DFT results

Tl2UPuS4 [#10] by r2SCAN+rVV10 -> U–S nearest-neighbor distance 2.79 Å, Pu–S nearest-neighbor distance 2.80 Å, Tl–S nearest-neighbor distance 3.23 Å
BaMnSiSe4 [#11] by r2SCAN+rVV10 -> Si–Se nearest-neighbor distance 2.24 Å, Mn–Se nearest-neighbor distance 2.52 Å, Ba–Se nearest-neighbor distance 3.30 Å
Cu2AgZn2 [#127] by r2SCAN -> Cu–Zn nearest-neighbor distance 2.46 Å, Ag–Ag nearest-neighbor distance 2.74 Å
MnPt7Ge2Bi2 [#139] by r2SCAN -> Pt–Ge nearest-neighbor distance 2.43 Å, Mn–Pt nearest-neighbor distance 2.78 Å, Pt–Bi nearest-neighbor distance 2.81 Å
Cu2Mg3(PO4)3 [#15] by r2SCAN -> P–O nearest-neighbor distance 1.53 Å, Cu–O nearest-neighbor distance 1.88 Å, Mg–O nearest-neighbor distance 2.01 Å
Na2Cu2ThSe4 [#12] by r2SCAN -> Cu–Se nearest-neighbor distance 2.48 Å, Th–Se nearest-neighbor distance 2.90 Å, Na–Se nearest-neighbor distance 2.99 Å
Y3Mg2Au3In [#38] by r2SCAN -> Mg–Au nearest-neighbor distance 2.73 Å, Au–In nearest-neighbor distance 2.88 Å, Y–Au nearest-neighbor distance 3.04 Å
Cm(OH)2Cl [P21/m] by r2SCAN -> O–H nearest-neighbor distance 0.97 Å, Cm–O nearest-neighbor distance 2.40 Å, H–Cl nearest-neighbor distance 2.53 Å
In3Ga8Sn [#160] by r2SCAN -> Ga–Ga nearest-neighbor distance 2.72 Å, In–Ga nearest-neighbor distance 3.19 Å, Ga–Sn nearest-neighbor distance 3.20 Å
TaVRhPt [#47] by r2SCAN -> Ta–Rh nearest-neighbor distance 2.75 Å, V–Pt nearest-neighbor distance 2.75 Å
Ca5In3 [P-62m] by r2SCAN -> Ca–In nearest-neighbor distance 3.33 Å
Li3Ce3MnSe8 [#166] by r2SCAN -> Mn–Se nearest-neighbor distance 2.67 Å, Li–Se nearest-neighbor distance 2.82 Å, Ce–Se nearest-neighbor distance 2.91 Å
Ti5Ni4In [#83] by r2SCAN -> Ni–Ni nearest-neighbor distance 2.50 Å, Ti–Ni nearest-neighbor distance 2.50 Å, Ni–In nearest-neighbor distance 2.80 Å
LiIrAg2H6 [#164] by r2SCAN -> Ir–H nearest-neighbor distance 1.68 Å, Ag–H nearest-neighbor distance 1.94 Å, Li–H nearest-neighbor distance 1.99 Å
La3PtGe3 [#12] by r2SCAN -> Ge–Ge nearest-neighbor distance 2.51 Å, Pt–Ge nearest-neighbor distance 2.56 Å, La–Pt nearest-neighbor distance 3.08 Å, La–Ge nearest-neighbor distance 3.10 Å
Cu2TeCl2 [#2] by r2SCAN+rVV10 -> Cu–Cl nearest-neighbor distance 2.27 Å, Cu–Te nearest-neighbor distance 2.51 Å
Na3Ni2ScO6 [#12] by r2SCAN+U -> Ni–O nearest-neighbor distance 1.93 Å, Sc–O nearest-neighbor distance 2.06 Å, Na–O nearest-neighbor distance 2.26 Å
NiGe (nickel germanide) [#194] by r2SCAN -> Ni–Ge nearest-neighbor distance 2.41 Å
KPdF6 [R-3m] by r2SCAN -> Pd–F nearest-neighbor distance 1.88 Å, K–F nearest-neighbor distance 2.79 Å
Rb3Pb2CeS6 [#12] by r2SCAN+rVV10 -> Ce–S nearest-neighbor distance 2.75 Å, Pb–S nearest-neighbor distance 2.91 Å, Rb–S nearest-neighbor distance 3.28 Å
Pd12InBi3 [#123] by r2SCAN -> Pd–In nearest-neighbor distance 2.83 Å, Pd–Pd nearest-neighbor distance 2.83 Å, Pd–Bi nearest-neighbor distance 2.86 Å
FeCo2 [#139] by r2SCAN -> Fe–Co nearest-neighbor distance 2.44 Å
RhPd2Cu9 [#123] by r2SCAN -> Cu–Cu nearest-neighbor distance 2.58 Å, Rh–Cu nearest-neighbor distance 2.58 Å, Pd–Cu nearest-neighbor distance 2.59 Å
Y2InSi2 [#127] by r2SCAN -> Si–Si nearest-neighbor distance 2.35 Å, In–Si nearest-neighbor distance 2.89 Å, Y–Si nearest-neighbor distance 2.96 Å